formula & symmetry & theory & mean Bader charge (Cs) [e] & mean Bader charge (Sc) [e] & mean Bader charge (Br) [e] \\
\hline
Br9 Cs3 Sc2 & P6$_{3}$/mmc & r2SCAN+rVV10 & 0.86 & 1.90 & -0.71 \\